stibnite Sb2S3 in Pnma, point defect Cu_Sb (5-fold site), 1/16 substitution by r2SCAN+rVV10 => cell parameter a 11.48 angstrom, unit cell dimension b 3.806 angstrom, c-axis lattice parameter 11.18 angstrom, average distance from the dopant site to its 5 nearest neighbors 2.400 angstrom, volume change per atom -1.023 %
tetragonal Li4OBr2 (100) surface in I4/mmm, 7.8 Å thick film by rMS-RPBEl (remark: doubtful: it includes the strain energy of another functional's geometry) => surface energy σ 0.23 J/m^2
cubic Cs2VF6 in Fm-3m, point defect Fe_V, 1/4 substitution by DFT (PBEsol) => substitution energy 3.71 eV
Pb5SnTe6 in C2/m, (010) surface, 20.4 Å film by PET-OMat-S (machine-learned potential) => surface energy σ 0.26 J/m^2
tetragonal Mg5Zn4 in I4/mmm by PET-MAD-S 1.6 (machine-learned potential) => compression modulus 51 GPa
CaGeO3 wollastonite, point defect Fe_Ge (site 3 of 3), 1/6 substitution by r2SCAN meta-GGA => substitution energy 2.02 eV
orthorhombic Y5AgZn2 in Fmmm, point defect La_Y (15-fold site), 1/20 substitution by DFT (PBEsol) => DOS within ~0.4 eV of E_F 1.163 states/eV per atom
monoclinic MgBe2Hg9S6Te6 in Cm by PET-OMat-S (machine-learned potential) => compression modulus 42 GPa
PuBi in Fm-3m, (110) surface, 13.4 Å film by DFT-LDA (remark: not the ground state) => total magnetic moment per atom 2.56 μB per atom
epsilon-Mn4N by DFT-LDA => DOS within ~0.4 eV of E_F 1.087 states/eV per atom, DOS spin polarization near E_F 0.31 %, highest spin magnetic moment among all atomic sites 3.889 μB; vs lab value: ordered moment 0.9 μB (for Mn, face-centre site)
monoclinic Mg2Ga2Al3 in C2/m by vdW-DF-cx => DOS within ~0.2 eV of E_F 0.288 states/eV per atom
orthorhombic IrPTe (010) surface in Pca21, 12.1 Å thick film by SCAN+rVV10 (remark: doubtful: it includes the strain energy of another functional's geometry) => surface energy σ 1.16 J/m^2
tetragonal Bi2CuO4 in I4/mmm, point defect Al_Cu, 1/5 substitution by DFT (PBEsol) => substitution energy -4.02 eV
hexagonal Ta4Mo3 in P6/mmm by r2SCAN+SOC => V/N 17.4 Å3/atom
trigonal In2Al2As3Sb in P3m1, point defect S_Sb, 1/4 substitution by PET-OMAD-S+D3(BJ) (machine-learned potential) => substitution energy -1.29 eV
trigonal TaMo3Se6Te2 in P3m1, point defect Cl_Se (site 1 of 6), 1/18 substitution by r2SCAN+rVV10 => highest spin magnetic moment among all atomic sites 0.378 μB